Computed values

According to DD-r2SCANH, a neutral Ni-on-As antisite (NiAs) in NiBiAsO₅ (P1̄) (simulation box of 32 atoms) (remark: doubtful) has a theoretical widest gap near the Fermi level of 1.715 eV.

At the r2SCAN level, Sc₄AsP₂Se (P4/mmm) shows a density of 4.205 g/cm³, a mean distance to the nearest neighbour of 2.692 Å, a lattice constant a of 5.387 Å, a lattice constant c of 5.385 Å, a mean distance from As to its 6 nearest neighbours of 2.693 Å and a mean distance from P to its 6 nearest neighbours of 2.693 Å.

According to HSE06, a Zn-on-Ni substitution (ZnNi) (site 3 of 4) in Ni₄Cu₃Al₇ (Amm2) (25% Zn doping) has a density of states within about 0.4 eV of the Fermi level of 0.219 states/eV per atom.

According to r2SCAN, a (112̄0)-oriented surface of NbAuAl (P6̄m2) (8.7 Å thick layer) (remark: doubtful: the smearing may have much effect on the result) has a work function of 4.66 eV.

At the vdW-DF-cx level, a (100)-oriented surface of Hg₃STe₂ (Imm2) (4.5 Å thick layer) (remark: doubtful: it includes the strain energy of another functional's geometry) shows a surface energy of 0.23 J/m².

According to r2SCAN+rVV10, a (101̄0)-oriented surface of Hf₂NiAsP (P6₃/mmc) (13.0 Å thick layer) has a density of states within about 0.2 eV of the Fermi level of 0.321 states/eV per atom.

At the PBEsol level, Ti₂GeN (R3̄m) shows an elastic Debye temperature of 432.9 K.

At the PBEsol level, a Hg-on-Zn substitution (HgZn) in Mg₂LaZn₃ (P6/mmm) (1-in-18 replacement) shows a substitution energy of -0.40 eV.

According to rMS-RPBEl, Cs₂UI₄Br₂ (I4/mmm) has a largest spin moment on one atom of 2.087 μB.

At the LDA level, a (100)-oriented surface of Ag₂ZnSiO₄ (I4̄) (12.4 Å thick layer) shows a theoretical smallest direct gap of 0.652 eV.

According to r2SCAN+SOC, a Hf-on-Al substitution (HfAl) in B2 CoAl (1-in-16 replacement) has a density of states within about 0.4 eV of the Fermi level of 0.511 states/eV per atom.

At the r2SCAN+D3(BJ) level, a neutral Te vacancy (VTe) (site 1 of 6) in HfZrTiTe₆ (P3m1) (simulation box of 36 atoms) shows a mean outward shift of the defect site's first shell of neighbours of 0.027 Å and a largest shift of a host atom of 0.035 Å.

According to TM, a (010)-oriented surface of ScInAl₂N₄ (C2/m) (6.1 Å thick layer) (remark: doubtful: it includes the strain energy of another functional's geometry) has a surface energy of 2.35 J/m².

According to r2SCAN0, Cr₃MnO₈ (Cm) has a largest spin moment on one atom of 2.715 μB.

At the rVV10 level, a sheet of CdHgTe₂ (P2₁/c) (2 ML) shows a cleavage energy of 0.45 J/m².

At the PBEsol+U level, MgVO₃ (Cmcm) shows a theoretical widest gap near the Fermi level of 2.623 eV and a theoretical gap between filled and empty levels of 2.623 eV.